Formula & Symmetry & System & Theory & Remark & Surface energy per unit area [J/m2] \\
\hline
alpha-zirconium monosilicide & Pnma & (0 0 1) surface, t_film = 7.9 Å & DFT-PBEsol & - & 2.52 \\
TaNb3C4 & R-3m & (11-20) surface, 6.3 Å film & PET-OMat-S (machine-learned potential) & - & 2.82 \\
Al2B2As3Sb & Cm & (0 1 0) surface, t_film = 3.7 Å & PBEsol+D3(BJ) & doubtful: it includes the strain energy of another functional's geometry & 0.89 \\
hafnium germanate & I-4m2 & (1 0 0) surface, t_film = 5.8 Å & PET-MAD-S 1.6+D3(BJ) (machine-learned potential) & - & 1.11 \\
Si2CGe & P3m1 & (11-20) surface, t_film = 8.6 Å & DFT-r2SCAN & - & 0.32 \\
SnO2 & I-4 & (100) surface, 10.0 Å film & MACE-MPA-0 (machine-learned potential) & - & 0.12 \\
In3AlGa2P3As3 & Cm & (0 1 0) surface, t_film = 6.1 Å & PET-OMAD-S (machine-learned potential) & - & 0.60 \\
fluorite-type platinum dialuminide & - & (1 1 1) surface, t_film = 10.2 Å & DFT-PBE & doubtful: it includes the strain energy of another functional's geometry & 1.15 \\